formula, space group, system, theory, remark, specific surface energy [J/m²]
Ag2CuSn, P21/m, "(010) surface, 7.0 Å film", DFT (r2SCAN), doubtful: it includes the strain energy of another functional's geometry, 0.83
LiNa2O6Rh3, "C2/m, #12", "(010) slab, 4.7 Å thick", DFT-PBE, -, 1.59